compound	case	theory	remark	log10(rate/s⁻¹) per free site, from the gas at 1 Torr and 25 °C	log10(rate/s⁻¹) per free site, from the gas at 1 Torr and 250 °C	log10(rate/s⁻¹) per free site, from the gas at 1 Torr and 600 °C
Si(111), with one H on each top Si atom	etch step (*Si)SiH3 + H2O(g) → *SiH + SiH3(OH)(g) (H2O breaking the last Si-Si back bond), 1.15 nm² cell	transition-state theory on RPBE//r2SCAN+rVV10	r2SCAN+rVV10 missed its lab check on barriers	-24.6	-13.1	-6.8